Simulation summary

| crystal | method | remark | result |
|---|---|---|---|
| gas-phase reaction Si(CH3)3(OH) → Si(CH2)(CH3)2(OH) + H | PBE0-D3(BJ) | not checked against measurements | reaction enthalpy at 298 K 410.8 kJ/mol; reaction entropy at 298 K and 1 bar 127 J/(mol K) |
| gas-phase reaction BMe2(NEtMe) → BHMe2 + MeN=CHMe | ωB97M-V//PBE0-D3(BJ) | not checked against measurements | reaction enthalpy at 298 K 207.9 kJ/mol; Gibbs energy of reaction at 298 K and 1 bar 155 kJ/mol; Gibbs energy of reaction at 500 K and 1 bar 117 kJ/mol; Gibbs energy of reaction at 700 K and 1 bar 80 kJ/mol |